First-principles data

Q: What does r²SCAN give for Ca$_{2}$Rh$_{3}$Ga in R$\bar{3}$m?
A: The number of electrons in occupied 4d states per Rh atom is 8.6, the E$_{F}$-referenced center of mass of the occupied Rh 4d partial DOS is -2.03 eV, the number of electrons in occupied 4s states per Ga atom is 1.3, the E$_{F}$-referenced center of mass of the occupied Ga 4s partial DOS is -6.96 eV, the number of electrons in occupied 4p states per Ga atom is 2.4 and the E$_{F}$-referenced center of mass of the occupied Ga 4p partial DOS is -2.88 eV.

Task: estimate the r²SCAN result for Ca4PdAu3 in I4/mmm.
Answer: calculated electronic band gap E$_{g}$ with SOC included 0.00 eV

Q: What does r2SCAN+U give for Mn$_{3}$Fe$_{3}$(PO$_{4}$)$_{4}$ in P2$_{1}$?
A: The total magnetic moment per atom is 0.04 μB per atom.

Q: What does r²SCAN give for Y$_{2}$HfZrAs$_{4}$ in P2/m?
A: The incompressibility is 104 GPa.

Q: What does r2SCAN+rVV10 give for Sr$_{6}$IrPd in C2/m?
A: The Sr 4d contribution to N(E$_{F}$) in states per eV per Sr atom is 0.51, the Ir 5d contribution to N(E$_{F}$) in states per eV per Ir atom is 0.12 and the Pd 4d contribution to N(E$_{F}$) in states per eV per Pd atom is 0.037.

Q: What does r²SCAN give for Ba$_{2}$Pt$_{2}$Au in Immm?
A: The Ba 5d contribution to N(E$_{F}$) in states per eV per Ba atom is 0.31, the Pt 5d contribution to N(E$_{F}$) in states per eV per Pt atom is 0.19 and the Au 5d contribution to N(E$_{F}$) in states per eV per Au atom is 0.063.

Q: What does r²SCAN give for Hf$_{2}$MnGa$_{2}$ in C2/m?
A: The total magnetic moment per atom is 0.00 μB per atom.

Q: What does r2SCAN+rVV10 give for C$_{12}$H$_{24}$MnN$_{6}$O$_{8}$ in P$\bar{1}$?
A: The distance to the convex hull is 132 meV atom⁻¹, the energy of cohesion is 4.51 eV per atom and the density ρ is 1.59 g/cc.